DFT (r2SCAN) run on orthorhombic Cu3VO6 in Cmc2_1 finished: formation energy = -1.29 eV per atom
DFT (r2SCAN) run on ZnPbAsP in I212121 finished: formation energy = -0.10 eV per atom
r2SCAN+rVV10 run on tetragonal ordered InSb0.5P0.5 in I-42d finished: formation energy = -0.26 eV per atom
r2SCAN+rVV10 run on orthorhombic SrIBr in Pnma finished: formation energy = -2.21 eV per atom
DFT (r2SCAN) run on orthorhombic Cs3AuSi4 in Pmmn finished: formation energy = -0.24 eV per atom
r2SCAN+rVV10 run on tetragonal Ga4SnAs2Te in I-42m finished: formation energy = -0.26 eV per atom
DFT (r2SCAN) run on tetragonal ScRuIn in I4mm finished: formation energy = -0.51 eV per atom
DFT (r2SCAN) run on monoclinic Pb2SiS4 in P2_1/c finished: formation energy = -0.75 eV per atom
MS2 run on orthorhombic PtZnGa in Pnma finished: formation energy = -0.52 eV per atom
DFT (r2SCAN) run on rhombohedral Zr4CN3 in R-3m finished: formation energy = -1.73 eV per atom
DFT (r2SCAN) run on tetragonal TaNi15Cu4 in P4/mmm finished: formation energy = -0.02 eV per atom
HSE06+D3 run on rhombohedral CdAl4As4Se in R3m finished: formation energy = -0.56 eV per atom
r2SCAN+rVV10 run on monoclinic InSb2S4I in C2/m finished: formation energy = -0.46 eV per atom
r2SCAN+rVV10 run on triclinic BiZrO4 in P-1 finished: formation energy = -2.45 eV per atom
DFT (r2SCAN) run on Gd2Co7-type Y2Ni7 finished: formation energy = -0.34 eV per atom
DFT (r2SCAN) run on tetragonal Cu2InAlS4 in I-4 finished: formation energy = -0.81 eV per atom